Calculated properties

PBEsol on HSE06 geometries gives F on O's site next to a vacancy of O in cubic Y2O3 [Ia-3] (charge 0, spin 1/2, about C1 symmetry, nucleus: O with 4 Y at 2.21 to 2.29 Å, 4.4 Å from the atom with the most spin) an isotropic ¹⁷O hyperfine coupling a of -6.27 MHz, an axial ¹⁷O hyperfine coupling b (A∥ = a + 2b) of -2.43 MHz and a net spin on the atom (in its Voronoi cell) of 0.046 electrons. r2SCAN on r2SCAN+rVV10 geometries predicts that a surface Ni atom (bonded to H and 9 Ni; level with the adsorbate-free surface's top heavy atom; one of 2 alike) beside the adsorbed product of the step NH3 → NH2* + H* (NH3 dissociates at a bond to H) on clean Ni(111) surface (θ = 1.20 nm⁻²) (remark: the product may have lower forms) has a Bader charge of Ni (ground state) of 0.03 e, a Bader charge of Ni (with the core hole, counting its charge) of 0.19 e, a local spin moment of Ni (ground state) of 0.60 μB, a local spin moment of Ni (with the core hole) of -0.04 μB and a range of the initial-state Ni 2p3/2 shifts over the like atoms (highest less lowest) of 0.05 eV. LDA predicts that a parallel bilayer of GaSe-type AlS on HfS2 sliding from AbC AbbA to AbC BccB stacking (atomic planes listed from the bottom, A/B/C for anions, layers strained to share one in-plane unit cell) (remark: not checked against measurements; the LDA lacks long-range dispersion) has an interlayer binding energy (in AbC AbbA stacking) of 10.56 meV/Å². LAK ΔSCF on r2SCAN geometries predicts that a Ta atom (bonded to 5 C at 2.15 to 2.29 Å; 2.4 Å from the defect's centre; 4.4 Å into the electrode from the electrode's outer plane) at a C vacancy (4.4 Å into the electrode from the electrode's outer plane) in a stack of (001)-oriented monoclinic HfO2 between (001)-oriented TaC electrodes (remark: atoms' shifts narrowly missed their lab check; one small model of the interface; the stack has a lower, rebuilt form) has a difference of the Ta 4f binding energy from that of gaseous TaF5 (the solid's counted from the Fermi level, and the gas's from the vacuum level) of -12.13 eV and a core-level Ta 4f binding-energy shift (relative to the mean line inside the electrode without the defect) of -0.29 eV. r2SCAN ΔSCF on r2SCAN+rVV10 geometries predicts that a surface Al atom (bonded to 3 N, and to N of the adsorbate; level with the adsorbate-free surface's top heavy atom) beside reacted SiH3(NMe2) (split into C2H8NSi (on Al and N) and H (on Al)) on clean (10-10) surface of AlN (θ = 1.08 nm⁻²) (remark: its lab check passed, but had no case like this; other products may be lower) has a core-level Al 2p3/2 binding-energy shift (relative to the substrate's own line) of 0.24 eV, an initial-state part of the Al 2p3/2 shift (relative to the substrate's own line) of 0.09 eV and a final-state (screening) part of the Al 2p3/2 shift (relative to the substrate's own line) of 0.15 eV. PBEsol (partly with r2SCAN force constants) + T-matrix predicts that Zn(i) in sapphire (aluminum(III) oxide) (defect charge of +2) (remark: not checked against measurements; the defect's scattering is probably a little low; a charged defect's resonance can depend on the cell's size) has a lowest resonant phonon-scattering frequency (sharp or broad, from the scattering phase shifts) of 4.2 THz. ωB97M-V//ωB97X-D3(BJ) gives the gas-phase dissociation Hf(iPr)(NMe2)3⁺ → Hf(iPr)(NMe2)2⁺ (rearranged) + NMe2 (remark: not checked against measurements) a dissociation energy at 0 K of 2.59 eV. r²SCAN predicts that an In atom (bonded to 6 O at 2.07 to 2.44 Å) in amorphous In-Zn oxide (In:Zn = 2:1) (defect-free, quenched sample 3) (remark: such values missed their lab check, which had only other elements; a learned potential made the glass) has a quadrupole coupling C_Q of ¹¹⁵In of -178 MHz and a field-gradient asymmetry η of 0.60. RPBE gives Ta substituting for Ir at the Σ5 (310)[001] symmetric tilt grain boundary in IrAl with the CsCl structure (solute coverage of one atom per 0.85 nm²) (remark: not checked against measurements) a segregation energy from a substitutional site in bulk IrAl (negative if bound) (most stable site) of -1.88 eV. B3LYP-D4/C-PCM gives the first intermediate in the aqueous cleavage of the Si-H bond of Si(SiH3)2(OH)-H (a cluster model of silicon) by OH⁻ (3 further explicit waters, etchant at 1 mol/L, associative path; at this point: adduct) a Si-H distance (bond to the leaving group) of 1.488 Å. RPBE on rescaled r2SCAN geometries gives a free-standing [010] NW (diameter 0.57 nm) of palladium monosilicide [Pnma] (6 atoms/cell, cell formula Pd3Si3) a density of states at the Fermi level (broadened, with the Fermi level inside its gap) of 0.283 states/(eV atom). HSE gives Sc(Hf)-C(O) in monoclinic hafnium(IV) oxide (charge +2, spin 1/2, on the O site with 3 Hf at a mean 2.08 Å, about C1 symmetry, nucleus: Hf with 6 O at 2.03 to 2.29 Å and 1 C at 2.44 Å, 2.44 Å from the atom with the most spin) (remark: the isotropic part lacks core polarization) a principal ¹⁷⁷Hf hyperfine value (smallest in size) of 56.7 MHz, a principal ¹⁷⁷Hf hyperfine value (middle in size) of 57.1 MHz and a principal ¹⁷⁷Hf hyperfine value (largest in size) of 76.5 MHz.